Calculated properties

| compound | space group | case | lab value | functional | remark | result |
|---|---|---|---|---|---|---|
| α-AlF3(11-20) | - | ligand transfer F* + B(CH3)3 → CH3* + BF(CH3)2, which hands CH3 to a top Al atom (originally bonded to 5 F), 1.39 nm² cell | - | ωB97M-V//r2SCAN+rVV10 | r2SCAN+rVV10 missed its lab check on barriers | E<sub>a</sub> from the adsorbed state 0.43 eV; E<sub>TS</sub> relative to the separated reactants -0.25 eV; reverse barrier from the adsorbed products 0.27 eV |
| amorphous Ga-Zn oxide (Ga:Zn = 2:1) | - | O atom (bonded to 3 Ga at 1.84 to 1.98 Å), defect-free, quenched sample 3 | - | r2SCAN meta-GGA | such values missed their lab check; a learned potential made the glass; the sign means little, as η is near 1 | ¹⁷O C_Q -4.12 MHz; η<sub>Q</sub> 0.96 |
| Co (cobalt) | P6<sub>3</sub>/mmc | (2-1-10) surface, miscut from (10-10), no reconstruction, short first interlayer spacing on the terrace, second-lowest-energy step-edge termination (PBEsol), minimum coordination number 5 at Co | Co (hcp, P63/mmc): work function = 5 eV | r2SCAN+rVV10 on rescaled PBEsol geometries | not checked against measurements | work function φ 4.16 eV |
| amorphous indium gallium oxide with an atomic In:Ga ratio of 3:1 | - | O atom (of a hydroxyl; neighbours Ga at 1.85 Å (which has 4 O), In at 2.27 Å (6 O), In at 2.40 Å (6 O); H at 0.977 Å; 0.98 Å from the defect) at interstitial H (charge -1; as a hydroxyl; nearest metals Ga at 2.3 Å, In at 2.6 Å, In at 2.8 Å, Ga at 3.0 Å and In at 3.3 Å) | - | LAK on r2SCAN geometries | such values missed their lab check; a learned potential made the glass; the structure isn't a minimum in HSE06; it may ionize in a larger cell; metals trap two of the electrons, and in HSE06 such forms are almost never as stable as charge +1; includes a lasting rearrangement of the glass | ¹⁷O C_Q -5.46 MHz; η<sub>Q</sub> 0.66 |